Calculated properties

When K substituting for Ba (KBa) in Ba2LaTaO6 (C2/m, No. 12) (in the growth limit that most favours this defect) is calculated with r2SCAN with HSE06 band edges, the energy of defect formation with the Fermi level at the gap centre is -0.43 eV.
When Li on Mg's site in MgSiAsP (I212121) (in the growth that favours it most) is calculated with r2SCAN with HSE06 band edges, the defect formation energy ΔH_D,q (q = +1, E_F = E_V) is 1.45 eV, the defect formation energy ΔH_D,q (q = 0, E_F = E_V) is 1.37 eV and the defect formation energy ΔH_D,q (q = -1, E_F = E_V) is 1.51 eV.
We ran r2SCAN+U+rVV10 on SnVI4 (C2/m, No. 12) and found that its magnetic moment at the V site is 2.71 μB.
When a Si-on-Ga antisite (SiGa) in Ga4SiO8 (C2/m, No. 12) (lattice site 4i, frac. coords [0.46, 0, 0.28]) is calculated with r2SCAN with HSE06 band edges, the (+/0) level relative to the valence band maximum is 4.55 eV and the (+/0) level's depth below the conduction band minimum is 0.04 eV.
When a random solid solution of Lu0.5V0.5B2 (P6/mmm, No. 191) is calculated with r2SCAN, the cell volume per atom is 9.3 Å3/atom.
When diffusion of interstitial Se in ordered MgTe0.2Se0.8 (I-4m2, No. 119) (path: the easiest that leads in all three directions) is calculated with r2SCAN+rVV10 on a learned potential's paths, the energy barrier for 3D migration is 0.74 eV.
We ran r2SCAN with HSE06 band edges on Dy on Ge's site in Dy3CuGeSe7 (P63) (remark: 4f levels left out) and found that its (0/-) level relative to the valence band maximum is 0.04 eV and its (0/-) level's depth below the conduction band minimum is 2.00 eV.
When a vanadium self-interstitial in LaV2O6(IO3) (Pbcm, No. 57) is calculated with r2SCAN with HSE06 band edges (remark: further charges may be stable), the unpaired electron number in the q = +5 state is 0.00, the unpaired electron number in the q = +4 state is 1, the unpaired electron number in the q = +2 state is 1 and the unpaired electron number in the q = +1 state is 2.